First-principles data

[ωB97M-V/SMD//B3LYP-D4] second transition state of water-phase Zr-O scission in the Zr silicate model Zr(OSiH3)2(OH)-OSiH3 by H3PO4, 3 further explicit waters, etchant at 1 mol/L, a path on which the metal first binds the new group; at this point: H transfer: Wiberg bond index of the Zr–O bond to the leaving group = 0.40, central Zr atomic charge (IAO) = 1.76 e, IAO partial charge of the leaving oxygen atom = -0.93 e
[ωB97M-V/SMD//B3LYP-D4] third transition state (TS3) for H2O2 cleaving the Zr-O bond of the Zr(OH)2F-OZr(OH)3 cluster model of ZrO2 in aqueous solution, with the O-O bond of H2O2 retained, 3 further explicit waters, etchant at 1 mol/L, a path on which the metal first binds the new group; at this point: H transfer: Wiberg bond index of the Zr–O bond to the leaving group = 0.87, central Zr atomic charge (IAO) = 1.69 e, IAO partial charge of the leaving oxygen atom = -0.82 e